First-principles data

Formula, Symmetry, Case, Method, Remark, Result
La2Pt2Pd4B, I4/mmm, "neutral La interstitial, 36-atom cell", r2SCAN, -, density of states within about 0.4 eV of the Fermi energy 0.366 states/eV per atom
Ti2GaC MAX phase, P63/mmc, "O substituting for C, 1 in 8", r²SCAN+D3(BJ), -, density of states within about 0.4 eV of the Fermi energy 0.358 states/eV per atom
AgGe2In3Y3, "P31m, No. 157", "neutral interstitial Ag, 27-atom supercell", OFR2, -, density of states within about 0.4 eV of the Fermi energy 0.457 states/eV per atom
IrPtSi, "F-43m, No. 216", "neutral Pt monovacancy, 48-atom supercell", LDA, -, density of states within about 0.4 eV of the Fermi energy 0.366 states/eV per atom
Ta4VMoC4, P-1, "W substituting for Ta (site 2 of 2), 1 in 12", r²SCAN+SOC, "doubtful: the cells may differ in a second way, such as a distortion that only some of them made, so their differences needn't come from the stated change", density of states within about 0.4 eV of the Fermi energy 0.522 states/eV per atom
BS3Te4Y8, "R-3m, No. 166", -, PBEsol, -, density of states within about 0.4 eV of the Fermi energy 0.328 states/eV per atom
CuNi3Sb4Sr2, "C222, No. 21", "Ni-site Ag (5-fold site), 1 of 9 replaced", HISS, -, density of states within about 0.4 eV of the Fermi energy 0.329 states/eV per atom
AuCu, P-3m1, -, r2SCAN, doubtful, density of states within about 0.4 eV of the Fermi energy 0.306 states/eV per atom
Au4BaIn6, "P-6m2, No. 187", -, r²SCAN+D3(BJ)-ATM+SOC, doubtful, density of states within about 0.4 eV of the Fermi energy 0.362 states/eV per atom
NaCl-type plutonium antimonide, -, "Pu-site W, 25% W-doped", HSE06, -, density of states within about 0.4 eV of the Fermi energy 0.317 states/eV per atom; spin polarization ratio near the Fermi energy 77.89 %; net spin magnetic moment per cell 17.98 Bohr magnetons; largest local spin magnetic moment μ_spin 4.841 Bohr magnetons
Ta4N5, I4/m, "P substituting for N (4-fold site), 1 in 20", optPBE-vdW, -, density of states within about 0.4 eV of the Fermi energy 0.245 states/eV per atom
Ag5Pt7, "P2/m, No. 10", -, BLYP, -, density of states within about 0.4 eV of the Fermi energy 0.841 states/eV per atom
Ag7Rh, "Fm-3m, No. 225", "neutral Ag monovacancy (next to 12 Ag), 32-atom supercell", PBEsol, -, density of states within about 0.4 eV of the Fermi energy 0.484 states/eV per atom
CrZn6, "I4/mmm, No. 139", "Zn-site Ni (site 1 of 2), 1 of 24 replaced", PBEsol, -, density of states within about 0.4 eV of the Fermi energy 0.482 states/eV per atom; spin polarization ratio near the Fermi energy -8.62 %; net spin magnetic moment per cell 2.373 Bohr magnetons; largest local spin magnetic moment μ_spin 2.147 Bohr magnetons
IrRh3, "Pmmm, No. 47", -, r²SCAN+D3(BJ)-ATM, -, density of states within about 0.4 eV of the Fermi energy 1.177 states/eV per atom
AlCrFe2, "P4/mmm, No. 123", -, r2SCAN, -, density of states within about 0.4 eV of the Fermi energy 0.702 states/eV per atom; spin polarization ratio near the Fermi energy 78.15 %; largest local spin magnetic moment μ_spin 1.450 Bohr magnetons